Calculated properties

When Sr4PBr5 (space group C2/m) is calculated with DFT-r2SCAN, the ΔH_f is -2.28 eV per atom.
We ran MACE-MPA-0 (machine-learned potential) on TaW3N4 (space group C2) and found that its atomic volume is 10.3 A^3/atom.
We ran DFT-HSE06 on In5GaAs2Sb4 (space group C2) (remark: doubtful: it includes the strain energy of another functional's geometry) and found that its ΔH_f is -0.25 eV per atom.
When a (110)-oriented surface of Ru4RhPt3 (space group P4mm) (9.5 Å thick film) is calculated with DFT-r2SCAN, the surface energy σ is 2.74 J/m².